Calculated properties

crystal	system	method	remark	result
amorphous oxide with a metal composition of In:Ga:Zn = 10:1:1	O atom (bonded to 2 In and 1 Ga at 1.83 to 2.15 Å), defect-free, quenched sample 2	HSE06 on r2SCAN geometries	such values missed their lab check; a learned potential made the glass	¹⁷O quadrupolar coupling constant C_Q 5.80 MHz
amorphous oxide with a metal composition of In:Ga:Zn = 5:1:3	O atom (bonded to 2 In and 1 Ga; 2.76 Å from the defect) at an O vacancy holding one H (charge +1; as H on metal; the missing O was bonded to 1 Ga and 2 Zn; nearest metals Ga at 1.9 Å, Zn at 2.0 Å, Zn at 2.3 Å, In at 3.0 Å and Ga at 3.4 Å)	LAK on r2SCAN geometries	such values missed their lab check; a learned potential made the glass	¹⁷O quadrupolar coupling constant C_Q 4.50 MHz
amorphous InGaZnO4	O atom (bonded to 1 In and 2 Ga; 2.94 Å from the defect) at interstitial H (charge +1; as a hydroxyl; nearest metals Ga at 2.3 Å, In at 2.7 Å, In at 2.8 Å, Ga at 2.8 Å and In at 3.0 Å)	r2SCAN meta-GGA	such values missed their lab check; a learned potential made the glass	¹⁷O quadrupolar coupling constant C_Q 5.78 MHz; asymmetry parameter η of the electric field gradient tensor 0.09
amorphous In-Ga mixed oxide with a molar In-to-Ga ratio of 3:1	O atom (bonded to 3 In at 2.08 to 2.21 Å), defect-free, quenched sample 2	LAK on r2SCAN geometries	such values missed their lab check; a learned potential made the glass	¹⁷O quadrupolar coupling constant C_Q 4.63 MHz
amorphous oxide with a metal composition of In:Ga:Zn = 2:2:1	O atom (bonded to 1 In and 2 Ga; 1.61 Å from the defect) at interstitial H (charge +1; as a hydroxyl; nearest metals Ga at 2.3 Å, Ga at 2.5 Å, Ga at 2.6 Å, In at 2.7 Å and In at 3.5 Å)	LAK on r2SCAN geometries	such values missed their lab check; a learned potential made the glass; includes a lasting rearrangement of the glass; the sign means little, as η is near 1	¹⁷O quadrupolar coupling constant C_Q 2.92 MHz
amorphous In-Ga mixed oxide with a molar In-to-Ga ratio of 1:1	O atom (bonded to 3 In and 1 Ga; 3.12 Å from the defect) at interstitial H (charge -1; as a hydroxyl; nearest metals Ga at 2.6 Å, In at 2.6 Å, In at 2.6 Å, In at 2.7 Å and In at 3.2 Å)	HSE06 on r2SCAN geometries	such values missed their lab check; a learned potential made the glass; it may ionize in a larger cell; metals trap two of the electrons, and in HSE06 such forms are almost never as stable as charge +1	¹⁷O quadrupolar coupling constant C_Q -2.16 MHz
amorphous oxide with a metal composition of In:Ga:Zn = 1:1:4	O atom (bonded to 1 Ga and 2 Zn; 1.72 Å from the defect) at interstitial H (charge +1; as a hydroxyl; nearest metals Ga at 2.5 Å, Zn at 2.5 Å, Zn at 2.5 Å, Zn at 2.6 Å and Zn at 2.9 Å)	r2SCAN meta-GGA	such values missed their lab check; a learned potential made the glass	¹⁷O quadrupolar coupling constant C_Q -3.55 MHz; asymmetry parameter η of the electric field gradient tensor 0.48
amorphous oxide with a metal composition of In:Ga:Zn = 1:4:1	O atom (bonded to 2 Ga and 1 Zn; 3.63 Å from the defect) at an O vacancy holding two H (charge +2; as one H on metal and a hydroxyl; the missing O was bonded to 1 In and 2 Ga; nearest metals Ga at 1.6 Å, Ga at 2.0 Å, In at 2.6 Å, Ga at 3.2 Å and Ga at 3.3 Å)	r2SCAN meta-GGA	such values missed their lab check; a learned potential made the glass	¹⁷O quadrupolar coupling constant C_Q 5.24 MHz; asymmetry parameter η of the electric field gradient tensor 0.23